First-principles data

CrNi$_{9}$Ge$_{2}$ (P4/mmm)
functional: DFT-r2SCAN
spectral reflectance R(λ) at 450 nm: 59 %
spectral reflectance R(λ) at 550 nm: 64 %
spectral reflectance R(λ) at 633 nm: 68 %
spectral reflectance R(λ) at 650 nm: 69 %

Sr2NiIr2 (Immm)
functional: DFT-r2SCAN
V/N: 21.8 Å3/atom

BeSiSb$_{2}$ (I$\bar{4}$2d)
functional: r2SCAN+rVV10
average atomic basin volume of beryllium from Bader analysis: 3.5 Å^3
average atomic basin volume of silicon from Bader analysis: 21.4 Å^3
average atomic basin volume of antimony from Bader analysis: 36.2 Å^3

Nd(ClO$_{4}$)$_{3}$ (neodymium(III) perchlorate) (P6$_{3}$/m)
functional: DFT-r2SCAN
CBM effective mass: 1.30 m0

Ba$_{2}$RhPtZn$_{6}$ (Fm$\bar{3}$m)
functional: DFT-r2SCAN
average atomic basin volume of barium from Bader analysis: 28.0 Å^3
average atomic basin volume of rhodium from Bader analysis: 23.3 Å^3
average atomic basin volume of platinum from Bader analysis: 27.3 Å^3
average atomic basin volume of zinc from Bader analysis: 20.8 Å^3

Co$_{3}$InB (Pm$\bar{3}$m)
functional: DFT-r2SCAN
real part of the dielectric function at 633 nm: -2.3
imaginary part of the dielectric function at 633 nm: 17

Mn3OF5 (C2/m)
functional: r2SCAN+U
hole eff. mass (b direction): 4.4 m0
m* of holes at 6° from the c-axis: 4.6 m0
hole effective mass at 6° from the a* axis: 49 m0

Nb3Si(PO4)6 (R3)
functional: r2SCAN shifted to the HSE06 gap
static refractive index n(0): 1.96
optical dielectric constant: 3.84
index of refraction n for 589 nm light: 1.57
Δn(λ → ∞): 0.232
birefringence value (Δn) at λ = 589 nm: 0.319
direct absorption edge (α = 1 μm⁻¹): 1.19 eV

Zr2IrSi (P21/m), 193Ir Mössbauer spectrum
functional: DFT-r2SCAN
Ir IS vs. Ir metal: 2.07 mm/s

SrAlSn$_{2}$ (P2$_{1}$/m)
functional: DFT-r2SCAN
spectral reflectance R(λ) at 450 nm: 59 %
spectral reflectance R(λ) at 550 nm: 53 %
spectral reflectance R(λ) at 633 nm: 48 %
spectral reflectance R(λ) at 650 nm: 47 %

FeCoAs (P$\bar{6}$2m)
functional: DFT-r2SCAN
remark: metallic, and in good metals electrons carry most of the heat
Pugh's ductility index (B/G): 2.17
v$_{l}$: 5.55 km/s
shear wave velocity: 2.97 km/s
mean sound speed: 3.31 km/s
Debye temperature: 425 K
κ$_{L}$,min: 1.2 W m⁻¹ K⁻¹

C$_{12}$H$_{10}$CoN$_{8}$ (P$\bar{1}$)
functional: r2SCAN+rVV10 shifted to the HSE06 gap
static refractive index n(0): 1.93
optical dielectric constant: 3.73
index of refraction n for 589 nm light: 2.02
Δn(λ → ∞): 0.625
birefringence value (Δn) at λ = 589 nm: 0.739
V$_{d}$: 13

CaLaMg$_{2}$In$_{2}$ (P$\bar{3}$m1)
functional: DFT-r2SCAN
elastic stiffness constant C$_{11}$: 101 GPa
elastic stiffness constant C$_{12}$: 14.4 GPa
elastic stiffness constant C$_{13}$: 22.9 GPa
elastic stiffness constant C$_{33}$: 49.5 GPa
elastic stiffness constant C$_{44}$: 27.3 GPa
elastic stiffness constant C$_{14}$: -4.6 GPa

BaZnVF7 (P21/c)
functional: r2SCAN+U
magnitude of the Zn quadrupole coupling constant: 11.8 MHz
highest-frequency Zn NQR line: 3.18 MHz
V$_{zz}$(V): -9.60 ×10²¹ V/m²
η$_{Q}$(V): 0.19
magnitude of the V quadrupole coupling constant: 12.1 MHz
highest-frequency V NQR line: 2.58 MHz

ZnGeO3 (C2/c)
functional: DFT-r2SCAN
V/N: 11.2 Å3/atom

RbSnP (P6$_{3}$mc)
functional: r2SCAN+rVV10 shifted to the HSE06 gap
ordinary refractive index at 589 nm: 3.67
n$_{c}$(589 nm): 3.12